DFT results

Al in Fm3̄m, #225, Fᵢ, energetically preferred site, F with 4 neighboring Al
functional: r2SCAN meta-GGA
lowest of the three local vibrational mode energies of F (host atoms fixed): 27 meV
F LVM energy (middle of 3 modes, fixed host): 27 meV
highest vibrational mode energy ħω of F (host atoms fixed): 27 meV

NTi₂ in P4₂/mnm, #136, one F atom captured by the Ti monovacancy, F coordination: 5 Ti + 2 N
functional: r2SCAN meta-GGA
lowest of the three local vibrational mode energies of F (host atoms fixed): 23 meV
F LVM energy (middle of 3 modes, fixed host): 33 meV
highest vibrational mode energy ħω of F (host atoms fixed): 49 meV

NiSi in Pnma, #62, Fᵢ, another low site, F takes a site of Si and pushes that atom out, F next to 1 Si and 2 Ni, host Si displaced off the lattice sites, 0.64 Å from the nearest ideal Si site
functional: r2SCAN meta-GGA
lowest of the three local vibrational mode energies of F (host atoms fixed): 22 meV
F LVM energy (middle of 3 modes, fixed host): 35 meV
highest vibrational mode energy ħω of F (host atoms fixed): 65 meV

IrO2 in P42/mnm, F migration by the interstitial mechanism, at the highest saddle for diffusion in three dimensions, F next to 2 Ir and 4 O, host O displaced off the lattice sites
functional: r2SCAN meta-GGA
energy ħω of the lower of the two F modes transverse to the diffusion path (frozen lattice): 48 meV
upper local-mode energy ħω_⊥ of fluorine transverse to the path (frozen host): 91 meV

AlMo₃ in Pm3̄n, #223, Fᵢ, F at its preferred site, with 1 Al and 3 Mo in its coordination shell
functional: r2SCAN meta-GGA
lowest of the three local vibrational mode energies of F (host atoms fixed): 46 meV
F LVM energy (middle of 3 modes, fixed host): 60 meV
highest vibrational mode energy ħω of F (host atoms fixed): 67 meV

Mo₃Si in Pm3̄n, #223, one F atom captured by the Si monovacancy, F adjacent to 5 Mo
functional: r2SCAN meta-GGA
lowest of the three local vibrational mode energies of F (host atoms fixed): 32 meV
F LVM energy (middle of 3 modes, fixed host): 34 meV
highest vibrational mode energy ħω of F (host atoms fixed): 39 meV